{"formula": "NbSnTe3Se", "sg": "Pm", "xc": "HSE06+D3(BJ)", "density of states within about 0.4 eV of the Fermi energy [states/eV per atom]": 0.311}
{"formula": "Nb5Se4", "sg": "I4/m", "case": "Br substituting for Se, 1 in 12", "xc": "OFR2", "density of states within about 0.4 eV of the Fermi energy [states/eV per atom]": 0.575}